Computed values

W9VNbTa (space group Imm2) by DFT-r2SCAN -> bulk modulus 287 GPa
AgScSe2 (space group P-3m1) by DFT-PBEsol -> bulk modulus 76 GPa
Au3In5Sn (space group Imm2) by DFT-PBEsol -> bulk modulus 71 GPa
GaHgCdLiTe4 (space group I-4) by PBEsol+D3(BJ) -> bulk modulus 40 GPa
Al8PtNi3Ru4 (space group I4/mmm) by SevenNet-l3i5 (machine-learned potential) -> bulk modulus 187 GPa
Ni2Pd2PtFe5 (space group P4mm) by MACE-MPA-0 (machine-learned potential) -> bulk modulus 177 GPa
AlZn2NaSeS3 (space group Cm) by PET-MAD-S 1.6 (machine-learned potential) -> bulk modulus 57 GPa
ZnRhIrTa (space group I-4m2) by PET-OMat-S (machine-learned potential) -> bulk modulus 229 GPa
Nb2Ti3C4 (space group C2/m) by PET-OMat-S (machine-learned potential) -> bulk modulus 206 GPa
B5P2AsBi2 (space group P1) by DFT-PBEsol -> bulk modulus 125 GPa
Ni5Pt2Co2 (space group C2/m) by DFT-PBEsol -> bulk modulus 241 GPa
TiZr3La4Si4 (space group I-42m) by PET-OMAD-S (machine-learned potential) -> bulk modulus 70 GPa
Mn2MoWPt2Ni2 (space group Fmmm) by PET-OMat-S (machine-learned potential) -> bulk modulus 189 GPa
Ru2BC3 (space group Fmm2) by DFT-PBEsol -> bulk modulus 289 GPa
Ni2TiHf3Si4 (space group Amm2) by DFT-PBEsol -> bulk modulus 171 GPa
MnZr2Hf3 (space group Cmmm) by MACE-MPA-0 (machine-learned potential) -> bulk modulus 110 GPa
Zr3Sc6SO2 (space group C2/m) by MACE-MPA-0 (machine-learned potential) -> bulk modulus 93 GPa
Ag4CuAuV2Te8 (space group I-4m2) by PET-OMat-S (machine-learned potential) -> bulk modulus 21 GPa
Ba2InO4 (space group I4/mmm) by DFT-PBEsol -> bulk modulus 93 GPa
Ni3CoZr4Ge4 (space group I-42m) by SevenNet-0 (machine-learned potential) -> bulk modulus 147 GPa
Ir4BaGe6 (space group I-42m) by SevenNet-0 (machine-learned potential) (remark: doubtful: the cell is unstable against strain in DFT) -> bulk modulus 124 GPa
AlFe2W (space group P4/mmm) by SevenNet-0 (machine-learned potential) -> bulk modulus 167 GPa
Al3Ti2 (space group I4/mmm) by EAM (force field) (remark: doubtful: it relaxed to a cell whose proportions differ from the given one's by over 8%) -> bulk modulus 113 GPa
Rh2V3 (space group I4/mmm) by DFT-PBEsol -> bulk modulus 222 GPa
Hg2NaKBr6 (space group R-3) by PET-MAD-S 1.6 (machine-learned potential) -> bulk modulus 11 GPa
GaAgMg2Se4 (space group I-42m) by PET-OMat-S (machine-learned potential) -> bulk modulus 46 GPa
Co2Mo (space group P63/mmc) by MACE-MPA-0 (machine-learned potential) -> bulk modulus 211 GPa
Ni6Pt (space group R-3) by EAM (force field) -> bulk modulus 198 GPa
CuMgP (space group P4/nmm) by PET-OMat-S (machine-learned potential) -> bulk modulus 93 GPa
GaCuBe2S4 (space group I-42m) by PET-MAD-S 1.6+D3(BJ) (machine-learned potential) -> bulk modulus 92 GPa
Pd8Ag (space group I4/mmm) by EAM (force field) -> bulk modulus 183 GPa
ZrTeS4 (space group P2/m) by MACE-MPA-0+D3(BJ) (machine-learned potential) -> bulk modulus 33 GPa